[RPBE//rev-vdW-DF2] the reaction Ru(tmm)(CO)3* → Ru(CO)3* + tmm* on Ru(0001) precovered with 7.5 CO per nm², 1.59 nm² cell, tmm: trimethylenemethane (remark: a lower path may have been missed; only an estimate, as no saddle converged): apparent activation energy relative to the gas-phase reactant = 2.72 eV
[rev-vdW-DF2] reaction MoH2Cp2* → MoHCp2* + H* on Mo(110) precovered with 11.4 O per nm², 1.75 nm² of surface per periodic cell (remark: this method missed its lab check on clean surfaces' barriers; the layer has a lower arrangement that the search missed; the barrier may be far too high, as the path may not begin at the reactant's lowest pose; the layer rearranges into a higher form than its reference, and a lower one may exist; only an estimate, as no saddle converged): apparent activation energy relative to the gas-phase reactant = -1.56 eV, transition-state destabilisation relative to the clean surface, both energies referenced to the gas (positive = less stable) = 2.93 eV
[rev-vdW-DF2] reaction IrCp(CO)2* → Ir(CO)2* + (Cp)* on Ir(111) precovered with 1.9 (Cp) per nm², 1.61 nm² of surface per periodic cell (remark: this method missed its lab check on clean surfaces' barriers; the layer has a lower arrangement that the search missed): apparent activation energy relative to the gas-phase reactant = -2.47 eV, transition-state destabilisation relative to the clean surface, both energies referenced to the gas (positive = less stable) = 0.67 eV